First-principles data

compound  space group  case  method  remark  result
WTiGe2  Pmm2, #25  substitutional Ga impurity at the Ge site (next to 6 Ge, 2 Ti and 4 W), 12.5% Ga  DFT (r2SCAN)  -  density of states within about 0.4 eV of the Fermi level 0.437 states/eV per atom
Ba2CuH6  Cmce, #64  -  RPBE  -  density of states within about 0.4 eV of the Fermi level 0.172 states/eV per atom
Co2NiAgAl4  Pmmm, #47  substitutional Au impurity at the Co site (site 1 of 2), 12.5% Au  DFT (PBEsol)  -  density of states within about 0.4 eV of the Fermi level 0.476 states/eV per atom; spin polarisation near the Fermi level -7.35 %; net spin moment of the cell 3.048 μB; largest spin moment on one atom 0.604 μB
GeSi5C2  Pmm2  neutral C vacancy (site 2 of 2), 32-atom cell  PBE+D3  -  density of states within about 0.4 eV of the Fermi level 0.158 states/eV per atom
Si7C5Ge2  P1, #1  -  DFT (r2SCAN)  -  density of states within about 0.4 eV of the Fermi level 0.116 states/eV per atom
NbMoPt4Si6  Pm, #6  substitutional Pd impurity at the Pt site (site 3 of 4), 1 in 8  DFT (PBE)  -  density of states within about 0.4 eV of the Fermi level 0.230 states/eV per atom
Al2Cu  C2/m, #12  neutral Cu antisite on the Al site (next to 6 Al and 6 Cu), 36-atom cell  revPBE+D3(BJ)  doubtful  density of states within about 0.4 eV of the Fermi level 0.340 states/eV per atom
FeB-type titanium monosilicide  Pnma, #62  substitutional Bi impurity at the Si site, 12.5% Bi  DFT (LDA)  -  density of states within about 0.4 eV of the Fermi level 0.466 states/eV per atom
TaMoO4  P-6m2, #187  substitutional Ga impurity at the Mo site, 1 in 4  r²SCAN+rVV10  doubtful  density of states within about 0.4 eV of the Fermi level 0.474 states/eV per atom
PbSi2Ge3  Imm2  -  DFT (PBEsol)  -  density of states within about 0.4 eV of the Fermi level 0.107 states/eV per atom
NbVMo2S8  P-6m2, #187  neutral vanadium self-interstitial, 36-atom cell  vdW-DF2  -  density of states within about 0.4 eV of the Fermi level 0.385 states/eV per atom; spin polarisation near the Fermi level -6.62 %; net spin moment of the cell 4.507 μB; largest spin moment on one atom 2.004 μB
SnSiGe8C2  Cm, #8  -  PBE+D3(BJ)  -  density of states within about 0.4 eV of the Fermi level 0.095 states/eV per atom
Nb2W3  Fmmm, #69  neutral W vacancy (14-fold site), 35-atom cell  DFT (PBE)  -  density of states within about 0.4 eV of the Fermi level 0.668 states/eV per atom
W2NbMoGe2Si6  Pm, #6  -  r²SCAN+rVV10  -  density of states within about 0.4 eV of the Fermi level 0.215 states/eV per atom
Ta2F  Fmmm  neutral F vacancy, 36-atom cell  DFT (PBEsol)  -  density of states within about 0.4 eV of the Fermi level 0.709 states/eV per atom
ordered Sn0.25Si0.25Ge0.5  P3m1, #156  -  DFT (PBE)  -  density of states within about 0.4 eV of the Fermi level 0.119 states/eV per atom
WTi3N4  P-3m1, #164  neutral N vacancy (next to 6 Ti), 32-atom cell  DFT (PBE)  -  density of states within about 0.4 eV of the Fermi level 0.458 states/eV per atom
Fe9In2GeC3  P-3m1  -  RPBE  -  density of states within about 0.4 eV of the Fermi level 0.999 states/eV per atom; spin polarisation near the Fermi level -30.67 %; largest spin moment on one atom 1.261 μB
hcp gold  P63/mmc, #194  substitutional Ni atom, 1 in 36  DFT (PBE)  -  density of states within about 0.4 eV of the Fermi level 0.385 states/eV per atom
LaSbRu2O6  R3, #146  -  LAK  doubtful: the average over energy may be far from the value at the Fermi level itself, and can even change the other way  density of states within about 0.4 eV of the Fermi level 0.615 states/eV per atom
FeNi2GaN  P4/mmm, #123  -  DFT (PBE)  -  density of states within about 0.4 eV of the Fermi level 0.452 states/eV per atom; spin polarisation near the Fermi level -3.13 %; largest spin moment on one atom 1.849 μB
orthorhombic nickel monogermanide  Pnma, #62  -  DFT (LDA)  -  density of states within about 0.4 eV of the Fermi level 0.351 states/eV per atom
PdSe  P-3m1  neutral Pd vacancy, 36-atom cell  optB88-vdW  -  density of states within about 0.4 eV of the Fermi level 0.571 states/eV per atom
C15 MgZn2  -  neutral Mg vacancy, 24-atom cell  DFT (PBE)  -  density of states within about 0.4 eV of the Fermi level 0.287 states/eV per atom
TiV3Al2C2  P3m1, #156  substitutional Ge impurity at the Al site (next to 6 Al and 6 V), 1 in 8  DFT (LDA)  -  density of states within about 0.4 eV of the Fermi level 0.528 states/eV per atom
iridium (Ir)  Cmcm, #63  -  DFT (LDA)  -  density of states within about 0.4 eV of the Fermi level 1.175 states/eV per atom
ordered NiGe0.5Si0.5  P21/m, #11  substitutional In impurity at the Si site, 1 in 8  DFT (PBE)  -  density of states within about 0.4 eV of the Fermi level 0.295 states/eV per atom
InBSb2  P-4m2, #115  -  r²SCAN+D3(BJ)  -  density of states within about 0.4 eV of the Fermi level 0.115 states/eV per atom
HfTaC2  R-3m, #166  neutral interstitial H atom, 28-atom cell  DFT (PBE)  -  density of states within about 0.4 eV of the Fermi level 0.255 states/eV per atom
PdPb2  I4/mcm  -  DFT (r2SCAN)  -  density of states within about 0.4 eV of the Fermi level 0.470 states/eV per atom
Heusler LiAg2Sn  Fm-3m  -  DFT (r2SCAN)  -  density of states within about 0.4 eV of the Fermi level 0.239 states/eV per atom
Co3Tc  Pm-3m, #221  -  DFT (PBE)  -  density of states within about 0.4 eV of the Fermi level 1.475 states/eV per atom; spin polarisation near the Fermi level 14.25 %; shear modulus (Hill average) 135.2 GPa; Young's modulus (Hill average) 344.2 GPa; highest zone-centre vibration of the computed cell 222.6 cm⁻¹; largest spin moment on one atom 0.519 μB